DFT results

| compound | space group | method | ΔHf [eV per atom] |
|---|---|---|---|
| KS9 | C2 | r²SCAN+rVV10 | -0.2 |
| Lu3Y2Ge3 | P63/mcm | r2SCAN | -0.9 |
| Cu3Se | I-43d | r2SCAN | 0.1 |
| Ti3B4C2 | R-3m | r2SCAN | -0.7 |